PBE predicts that orthorhombic Ni2 Sc3 Si3 in Cmcm has a bulk modulus of 123 GPa. r2SCAN gives tetragonal Ga4 La1 Nb2 in I4/mmm (ISPIN = 1) a D_calc of 7.57 g/cm3, a cohesive energy of the solid of 4.50 eV per atom and a Fermi-level density of states of 0.57 per eV per atom. r2SCAN predicts that hexagonal Bi2 Cl1 Na6 in P63/mcm (ISPIN = 1) has a formation energy from the elements of -0.6 eV per atom. r2SCAN gives Cu3Fe3Ge2S10 in P1 a volume of 20 Å3/atom.